[DFT (r2SCAN)] La2Ir3PdSb4 (space group P-4m2): resistivity times mean free path along worst axis = 34.6 ×10⁻¹⁶ Ω m²
[r2SCAN+rVV10] Ba2Au2P (space group C2/m): resistivity times mean free path along worst axis = 104 ×10⁻¹⁶ Ω m²
[r2SCAN+rVV10] palladium diselenide (space group R-3m): resistivity times mean free path along worst axis = 55.9 ×10⁻¹⁶ Ω m²
[DFT (r2SCAN)] La2CoRuGe2 (space group P-4m2): resistivity times mean free path along worst axis = 34.2 ×10⁻¹⁶ Ω m²
[DFT (r2SCAN)] Y2RuRhGa (space group Imm2): resistivity times mean free path along worst axis = 23.8 ×10⁻¹⁶ Ω m²
[DFT (r2SCAN)] V11Cr (space group Cmmm): resistivity times mean free path along worst axis = 9.59 ×10⁻¹⁶ Ω m²
[DFT (r2SCAN)] Y3Pt2Al3 (space group Pnma): resistivity times mean free path along worst axis = 49.2 ×10⁻¹⁶ Ω m²
[DFT (r2SCAN)] Sc5RuIn2 (space group Pbam): resistivity times mean free path along worst axis = 29.2 ×10⁻¹⁶ Ω m²
[DFT (r2SCAN)] HfZrAg2Ge4 (space group P4mm): resistivity times mean free path along worst axis = 22.0 ×10⁻¹⁶ Ω m²
[DFT (r2SCAN)] Zr2RhSi (space group Amm2): resistivity times mean free path along worst axis = 17.8 ×10⁻¹⁶ Ω m²
[DFT (r2SCAN)] Pd2Au8In (space group C2/m): resistivity times mean free path along worst axis = 10.9 ×10⁻¹⁶ Ω m²
[DFT (r2SCAN)] Nb3Rh2Pt (space group P4/mmm): resistivity times mean free path along worst axis = 8.99 ×10⁻¹⁶ Ω m²
[DFT (r2SCAN)] La2RhGe3 (space group Fmmm): resistivity times mean free path along worst axis = 66.6 ×10⁻¹⁶ Ω m²
[DFT (r2SCAN)] Ba3Sr3Ca (space group P63/m): resistivity times mean free path along worst axis = 328 ×10⁻¹⁶ Ω m², spin polarisation of current = 78 %
[DFT (r2SCAN)] TiNbMo6 (space group Amm2): resistivity times mean free path along worst axis = 9.65 ×10⁻¹⁶ Ω m²
[DFT (r2SCAN)] ScNiZn (space group Pnma): resistivity times mean free path along worst axis = 31.6 ×10⁻¹⁶ Ω m²